Simulation summary

Within CHGNet 0.3.0 (machine-learned potential), IrAg7 [Fm-3m] (+1.5% biaxial strain in the (001) plane) (remark: without LO-TO splitting) is found to have a highest Γ-point phonon frequency of 167 cm⁻¹. BaSe3 [P4/mbm] was studied in DFT (PBEsol) (remark: without LO-TO splitting), where its highest Γ-point phonon frequency equals 189 cm⁻¹. Within PET-MAD-S 1.6+D3(BJ) (machine-learned potential), Mg₂CdHg₄S₇ [R3m] (+1.5% biaxial strain in the (0001) plane, other dimensions held) (remark: without LO-TO splitting) is found to have a highest Γ-point phonon frequency of 365 cm⁻¹. Within r2SCAN meta-GGA, V2MoO8 [Cmm2] (+2% biaxial strain in the (001) plane) (remark: without LO-TO splitting) is found to have a highest Γ-point phonon frequency of 976 cm⁻¹. TiIn₃ [I4/mmm] was studied in MACE-MPA-0 (machine-learned potential) (remark: without LO-TO splitting), where its highest Γ-point phonon frequency equals 160 cm⁻¹. Within r2SCAN meta-GGA, MgHg₅Se₄Te₂ [P3m1] (remark: without LO-TO splitting) is found to have a highest Γ-point phonon frequency of 245 cm⁻¹. HfSiCSn [R3m] (on the lattice of GeSiCSn) was studied in DFT (PBEsol) (remark: without LO-TO splitting), where its highest Γ-point phonon frequency equals 668 cm⁻¹. Within PET-MAD-S 1.6+D3(BJ) (machine-learned potential), Ba₅Sb₄O₁₅ [P-3m1] (remark: without LO-TO splitting) is found to have a highest Γ-point phonon frequency of 760 cm⁻¹. Within r2SCAN meta-GGA, Cd₂Hg₂ZnSe₅ [Cm] (-1.5% biaxial strain in the (001) plane) (remark: without LO-TO splitting) is found to have a highest Γ-point phonon frequency of 209 cm⁻¹. CaIn₂As₂ [R-3m] was studied in r2SCAN meta-GGA (remark: without LO-TO splitting), where its highest Γ-point phonon frequency equals 212 cm⁻¹. Ba₂IrZnN [P4/mmm] was studied in DFT (PBEsol) (remark: without LO-TO splitting), where its highest Γ-point phonon frequency equals 823 cm⁻¹. Na₂CaHfTe₄ [P2/m] (-2.4% biaxial strain in the (001) plane, other dimensions held) was studied in r2SCAN meta-GGA (remark: without LO-TO splitting), where its highest Γ-point phonon frequency equals 222 cm⁻¹. LiSr₂AuO₄ [P4/mmm] was studied in optB86b-vdW (remark: without LO-TO splitting), where its highest Γ-point phonon frequency equals 609 cm⁻¹. NiCuAl₂ [R3m] was studied in HSE06 hybrid DFT (remark: without LO-TO splitting), where its highest Γ-point phonon frequency equals 355 cm⁻¹. Within DFT (PBEsol), HfNb₂Mo₃ [Cmmm] (remark: without LO-TO splitting) is found to have a highest Γ-point phonon frequency of 236 cm⁻¹. Within HSE03, NbCo₂Ti [Fm-3m] (remark: without LO-TO splitting) is found to have a highest Γ-point phonon frequency of 259 cm⁻¹.